DFT results

| Formula | Space group | Theory | Result |
|---|---|---|---|
| Ca8LaPd6 intermetallic | R-3, No. 148 | DFT (r2SCAN) | ε′(633 nm) -5.9; imaginary part of the dielectric function at 633 nm 10 |
| chromium aluminum germanide Cr6AlGe | Pm-3, No. 200 | DFT (r2SCAN) | plasma frequency ωp 2.17 eV; Fermi velocity vF (rms) 2.50 ×10⁵ m/s; ρ·λ 27.8 ×10⁻¹⁶ Ω m² |
| C8H8INO | P21/c, No. 14 | r2SCAN+rVV10 | average Bader charge of C 0.19 e; average Bader charge of H 0.12 e; average Bader charge of O -1.27 e; average Bader charge of N -1.36 e; average Bader charge of I 0.10 e |
| lanthanum iridium gallium antimonide La2Ir4GaSb3 | P-4m2, No. 115 | DFT (r2SCAN) | Sb 5p orbital occupancy per atom 3.2; barycentre of the filled part of the Sb 5p band referenced to the Fermi energy -4.47 eV |
| Sr4InBi | Pmmn | hybrid DFT (HSE06) | calculated band gap in the presence of spin-orbit coupling 0.00 eV |
| strontium bismuth nickel oxide Sr2BiNiO6 | I4/m, No. 87 | r2SCAN+U | second-order elastic constant C11 223 GPa; second-order elastic constant C12 91.7 GPa; second-order elastic constant C13 94.6 GPa; second-order elastic constant C33 178 GPa; second-order elastic constant C44 48.1 GPa; second-order elastic constant C66 86.1 GPa |
| BaMgPdAl intermetallic | R3m, No. 160 | DFT (r2SCAN) | EFG tensor eigenvalue Vzz for Ba -10.1 ×10²¹ V/m²; ηQ(Ba) 0.00; magnitude of e²qQ/h at the Ba site 57.5 MHz; highest-frequency Ba NQR line 28.7 MHz; EFG tensor eigenvalue Vzz for Mg 2.80 ×10²¹ V/m²; ηQ(Mg) 0.00 |
| Pd7SbAs2 | I4/mmm, No. 139 | DFT (r2SCAN) | L* value 78; CIE 1976 a* coordinate 2; CIELAB b* 10; CIELAB chroma C* 10 |
| zirconium sulfide ZrS2 | R-3m, No. 166 | r2SCAN + SOC | SOC-induced valence-band spin splitting 0.00 meV; valence-band linear Rashba/Dresselhaus spin-splitting coefficient 0.00 eV Å; SOC-induced conduction-band spin splitting 0.00 meV; conduction-band spin-splitting coefficient α 0.00 eV Å |
| niobium chromium zinc carbide Nb2Cr4Zn3C3 | C2/c, No. 15 | DFT (r2SCAN) | plasma frequency ωp 1.15 eV; Fermi velocity vF (rms) 1.67 ×10⁵ m/s; ρ·λ 67.8 ×10⁻¹⁶ Ω m²; minimum plasma frequency 0.92 eV; largest intraband plasma frequency 1.27 eV; resistivity scaling figure of merit ρλ for the best axis 56.7 ×10⁻¹⁶ Ω m² |
| Ca2Sc2Sb2P | I4/mmm, No. 139 | r2SCAN+rVV10 | mean atomic volume 27.0 A^3/atom |
| WRh3Ir2 intermetallic | Pmmn, No. 59 | DFT (r2SCAN) | σ_abs/V for a small spherical nanoparticle in water at λ = 400–700 nm 8.0 μm²/μm³; σ_abs/V for a small spherical nanoparticle in water at λ = 700–1350 nm 2.7 μm²/μm³ |